aqueous-phase Si–Cl scission of SiCl(OH)2-Cl by the OH⁻ ion, 3 additional explicit water molecules, 1 M etchant, direct pathway without adduct formation / ωB97M-V/C-PCM//B3LYP-D4 (remark: this method missed its lab check) / Gibbs energy barrier at 25 °C (largest rise from the reactants or any minimum reached first) 47.9 kJ/mol / log10 of the Eyring rate per bond in s⁻¹ (25 °C, 1 mol/L of etchant) 4.4
Al–N hydrolysis (cluster: Al(OH)2(H2O)-NHAl(OH)2(H2O), model for: AlN, reagent and solvent: water), 3 extra explicit H2O, pure water, hydrolysis reaction / ωB97M-V/SMD//B3LYP-D4 (remark: this method missed its lab check; the metal has fewer neighbors than in many solids, so may react far more easily than its film; the metal may hold too few waters; ωB97M-V's barriers on metals are below measured ones; forms with a further bridge, which can be much lower, were left out) / Gibbs energy barrier at 25 °C (largest rise from the reactants or any minimum reached first) 61.4 kJ/mol / log10 of the Eyring rate per bond in s⁻¹ (25 °C, in pure water) 2.0
the aqueous cleavage of the Si-H bond of Si(BH3⁻)(SiH3)(OH)-H (a cluster model of silicon with boron) by water, 3 further explicit waters, in pure water, direct path with no adduct / DLPNO-CCSD(T)/CBS//B3LYP-D4 plus ωB97M-V/SMD solvation (remark: this method missed its lab check) / Gibbs energy barrier at 25 °C (largest rise from the reactants or any minimum reached first) 163.7 kJ/mol / log10 of the Eyring rate per bond in s⁻¹ (25 °C, in pure water) -15.9
aqueous hydrolysis of the Si–O bond in the Zr silicate model cluster Si(OH)3-OZr(OH)3 with the assistance of H3PO4, 3 additional explicit water molecules, 1 M etchant, associative mechanism / LC-ωPBE-D3(BJ)/SMD//B3LYP-D4 (remark: this method missed its lab check; the metal has fewer neighbors than in many solids, so may react far more easily than its film; the metal may hold too few waters; forms with a further bridge, which can be much lower, were left out) / Gibbs energy barrier at 25 °C (largest rise from the reactants or any minimum reached first) 86.8 kJ/mol / log10 of the Eyring rate per bond in s⁻¹ (25 °C, 1 mol/L of etchant) -2.4
aqueous-phase hydrolysis of the Ga-Sb linkage by H3O⁺ in the Ga(OH)2(H2O)-SbH2 cluster representing GaSb, 3 additional explicit water molecules, 1 M etchant, hydrolysis / PBE0-D3(BJ)/SMD//B3LYP-D4 (remark: this method missed its lab check; the metal has fewer neighbors than in many solids, so may react far more easily than its film; the metal may hold too few waters; ωB97M-V's barriers on metals are below measured ones) / Gibbs energy barrier at 25 °C (largest rise from the reactants or any minimum reached first) 88.0 kJ/mol / log10 of the Eyring rate per bond in s⁻¹ (25 °C, 1 mol/L of etchant) -2.6
the aqueous cleavage of the Si-F bond of Si(OH)3-F by water (helped by NH3), 3 further explicit waters, etchant at 1 mol/L, associative path / DLPNO-CCSD(T)/CBS//B3LYP-D4 plus ωB97M-V/SMD solvation (remark: this method missed its lab check) / Gibbs energy barrier at 25 °C (largest rise from the reactants or any minimum reached first) 43.3 kJ/mol / log10 of the Eyring rate per bond in s⁻¹ (25 °C, 1 mol/L of etchant) 5.2
the aqueous cleavage of the Si-C bond of Si(CH3)3-CH3 (a cluster model of a low-k organosilicate) by OH⁻, 3 further explicit waters, etchant at 1 mol/L, direct path with no adduct / ωB97M-V/SMD//B3LYP-D4 (remark: this method missed its lab check; B3LYP-D4 and ωB97M-V disagree, so the saddle may be misplaced) / Gibbs energy barrier at 25 °C (largest rise from the reactants or any minimum reached first) 171.1 kJ/mol / log10 of the Eyring rate per bond in s⁻¹ (25 °C, 1 mol/L of etchant) -17.2 / log10 of the second-order Eyring rate constant per bond in L mol⁻¹ s⁻¹ (25 °C, dilute limit) -17.2
aqueous Si-Cl hydrolysis on post-halogen-etch Si (Si(SiH3)3-Cl cluster) with H3O⁺ as the acid, 3 additional explicit water molecules, 1 M etchant, associative mechanism / LC-ωPBE-D3(BJ)/SMD//B3LYP-D4 (remark: this method missed its lab check; probably too high, as the hydronium must stay beside the bond) / Gibbs energy barrier at 25 °C (largest rise from the reactants or any minimum reached first) 81.1 kJ/mol / log10 of the Eyring rate per bond in s⁻¹ (25 °C, 1 mol/L of etchant) -1.4